[rev-vdW-DF2] the reaction cyclo[SiSiSi]* → SiSiSi* on Ru(0001) (remark: not checked against measurements; an adsorbate's atoms are at most weakly bonded to each other): energy of reaction with all species adsorbed separately = 0.20 eV
[optB88-vdW//rev-vdW-DF2] the reaction SiHI* → SiH* + I* on Si-terminated tetragonal MoSi2(112) (remark: not checked against measurements; the surface itself rearranges): energy of reaction with all species adsorbed separately = -0.25 eV
[r2SCAN+rVV10//rev-vdW-DF2] surface reaction Al(CH₃)₃Cl(ads) + MoO₂Cl(ads) → Al(CH₃)₂Cl(ads) + MoO₂(CH₃)Cl(ads) on Mo(321) (remark: this method puts whole depositions too far uphill): energy of reaction with all species adsorbed separately = -0.94 eV
[r2SCAN+rVV10//rev-vdW-DF2] decomposition of adsorbed Ir(cyclo[C(CHCH₃)CHCHCHCH])(1,3-cyclohexadiene) to adsorbed Ir(1,3-cyclohexadiene) and adsorbed cyclo[C(CHCH₃)CHCHCHCH] on the (211) surface of iridium, chd: 1,3-cyclohexadiene (remark: this method puts whole depositions too far uphill): energy of reaction with all species adsorbed separately = -0.86 eV
[optB88-vdW//r2SCAN+rVV10] clean Cu(111), reaction [C2H5S]* + Ru(EtCp)2 → EtCp* + [C2H5S]Ru(EtCp) (Ru(EtCp)2 = bis(ethylcyclopentadienyl)ruthenium) at a full inhibitor layer of ethanethiol (bound by EtSH → C2H5S* + ½ H2; 6.1 per nm²), A = 1.48 nm² per cell (remark: not checked against measurements; a surface atom is drawn up, over an unknown barrier): reaction energy to the fully separated products, referenced to the separated reactants = 3.70 eV
[optB88-vdW//rev-vdW-DF2] surface step AlH(CH₃)₂F* + TaF₄* → Al(CH₃)₂F* + TaHF₄* on the aluminum-terminated (110) face of Al₃Ta (remark: this method puts whole depositions too far uphill): energy of reaction with all species adsorbed separately = 0.05 eV
[HSE06-D3(BJ)//r2SCAN+rVV10] non-crystalline HfO₂ with 6.7 surface OH groups per square nanometer, reaction [C4H10O3Si]H* + HfCp(NMe2)3 → [C4H10O3Si]Hf(C5H5)(NMe2)2* + HNMe2 (HfCp(NMe2)3 = (cyclopentadienyl)tris(dimethylamido)hafnium) at a full inhibitor layer of butyltrihydroxysilane (bound by Si(nBu)(OH)3 + OH* → SiC4H11O3* + H2O; 4.2 per nm²), less one molecule per cell,, A = 1.19 nm² per cell (remark: not checked against measurements; one patch of a glass that a learned potential made; the reference layer relaxed to a lower form; the separated products may be too high): reaction energy to the fully separated products, referenced to the separated reactants = -1.44 eV
[r2SCAN+rVV10//rev-vdW-DF2] CCN* -> C2* + N* on γ-TiAl(110) with Al termination (remark: not checked against measurements; the slab's lower magnetic state isn't used): energy of reaction with all species adsorbed separately = -0.87 eV
[r2SCAN+rVV10] clean Si₀.₅Ge₀.₅(100)-p(2×2) with buckled dimers, reaction PH2(tBu) → PH2* + tBu* (PH2(tBu) = (tert-butyl)phosphine), A = 1.22 nm² per cell (remark: not checked against measurements; one random arrangement of the alloy): reaction energy to the adsorbed products, relative to the separated reactants = -1.84 eV
[RPBE//rev-vdW-DF2] Co(CH₂CHCH₂)(CO)* dissociation into Co(CH₂CHCH₂)* and CO* on Co(0001) (remark: this method puts whole depositions too far uphill): energy of reaction with all species adsorbed separately = 0.06 eV
[RPBE//rev-vdW-DF2] CH₂CHC* → CHCHC* + H* on Rh(111) (remark: not checked against measurements): energy of reaction with all species adsorbed separately = 0.15 eV
[rev-vdW-DF2//r2SCAN+rVV10] otherwise H-passivated Si(110) surface, reaction SbCl3(g) → SbCl2* + Cl* (dissociative adsorption) at two bonded surface atoms (bare Si and bare Si), A = 1.25 nm² per surface cell (remark: not checked against measurements): reaction energy from separated reactants to product = -2.67 eV
[optB88-vdW//rev-vdW-DF2] reaction between surface-bound H₂ and F that leaves HF and H adsorbed on an IrSi(011) surface terminated by silicon (axis lengths b < a < c) (remark: not checked against measurements): energy of reaction with all species adsorbed separately = 1.13 eV
[optB88-vdW//rev-vdW-DF2] splitting of Co(CH₂CHCH₂)(CO)* into Co(CH₂CHCH₂)* + CO* on the mixed aluminum/cobalt-terminated CoAl(110) surface (remark: this method puts whole depositions too far uphill; the program warned about an electronic state): energy of reaction with all species adsorbed separately = -0.43 eV
[RPBE//rev-vdW-DF2] splitting of Ir(CH₂CHCH₂)(CO)* into Ir(CH₂CHCH₂)* + CO* on the mixed aluminum/iridium-terminated IrAl(110) surface (remark: this method puts whole depositions too far uphill): energy of reaction with all species adsorbed separately = -0.13 eV
[rev-vdW-DF2] the reaction Ni(acac)* → Ni* + acac* on Si-terminated NiSi2(111), acac: acetylacetonate (remark: this method puts whole depositions too far uphill): energy of reaction with all species adsorbed separately = 0.15 eV